Sn₂SeS (space group Pm, no. 6) by rev-vdW-DF2 → 50th-percentile optical transition energy 2.266 eV, mixing enthalpy with respect to Cmcm SnSe and Cmcm SnS 7.453 meV atom⁻¹
calcium lead molybdenum oxide (CaPbMoO₅) (space group Imm2, no. 44) by ωB97X → 50th-percentile optical transition energy 12.96 eV
Sr₂TeSe₅ (space group Cmm2, no. 35) by HSE06+BSE → 50th-percentile optical transition energy 4.367 eV
B1 magnesium telluride by r²SCAN → 50th-percentile optical transition energy 4.883 eV
TlHg₂CsTe₂Se₂ (space group C2, no. 5) by PBEsol+D3(BJ) → 50th-percentile optical transition energy 3.153 eV, mixing enthalpy with respect to I222 CsHg₂TlTe₄ and I222 CsHg₂TlSe₄ 10.40 meV atom⁻¹
tin monoselenide (space group P2₁/m, no. 11) by GGA-PBEsol → 50th-percentile optical transition energy 1.912 eV
Ca₄GeTe₃S₂ (space group P1, no. 1) by HSE06 → 50th-percentile optical transition energy 5.422 eV, mixing enthalpy with respect to I4 Ca₄GeS₅ and I4 Ca₄GeTe₅ 51.99 meV atom⁻¹
lithium rhenium nitride (Li₅ReN₄) (space group Pmmn, no. 59), technetium-on-rhenium substitution, site fraction 1/4 by GGA-PBEsol → 50th-percentile optical transition energy 5.693 eV
Sb₄SiSe₂S₆ (space group R3m, no. 160) by MN15-L → 50th-percentile optical transition energy 4.163 eV
Al₄CdAs₄Se (space group Cm, no. 8) by B1WC → 50th-percentile optical transition energy 5.214 eV
Ga₆AsP₅ (space group R3, no. 146) by HSE06 → 50th-percentile optical transition energy 5.186 eV
Na3AsS4 (space group Pmn21) by M08-HX → 50th-percentile optical transition energy 10.37 eV
TeO3 (space group R-3c) by r²SCAN → 50th-percentile optical transition energy 8.916 eV
Sn₄Ge₄SeSTe₆ (space group Pm, no. 6) by HSE06 → 50th-percentile optical transition energy 1.642 eV
ScNbO4 (space group Pnc2) by r²SCAN → 50th-percentile optical transition energy 7.359 eV
Ca2MgS3 (space group Immm) by TASK → 50th-percentile optical transition energy 8.373 eV
Pb₂Rh₂TiHfLi₂ (space group P4̄m2, no. 115) by GGA-PBEsol → 50th-percentile optical transition energy 2.626 eV, mixing enthalpy with respect to F4̄3m LiHfRhPb and F4̄3m LiTiRhPb 2.522 meV atom⁻¹
MgAsSe₃ (space group R3̄, no. 148) by SCAN+rVV10 → 50th-percentile optical transition energy 4.837 eV
pyrite-type tin dioxide by M05-2X → 50th-percentile optical transition energy 14.80 eV
Ga₂CuAsS₂ (space group I4̄m2, no. 119), indium-on-gallium substitution, site fraction 1/10 by GAM → 50th-percentile optical transition energy 4.515 eV
francium lithium silver sulfide (FrLi₂AgS₂) (space group C2/m, no. 12) by HSE06+BSE → 50th-percentile optical transition energy 5.229 eV
Li-Sr-Bi compound Li₄SrBi₂ (space group C2/m, no. 12) by GGA-PBEsol → 50th-percentile optical transition energy 2.868 eV
lead tantalum vanadium oxide (PbTa₂V₂O₁₁) (space group R3̄m, no. 166) by DD-RSH-CAM → 50th-percentile optical transition energy 8.911 eV
Mg4ZnSTeSe3 (space group P1) by HSE06 → 50th-percentile optical transition energy 6.918 eV, mixing enthalpy with respect to P1 Mg₄ZnSSe₄ and P1 Mg₄ZnSTe₄ 14.95 meV atom⁻¹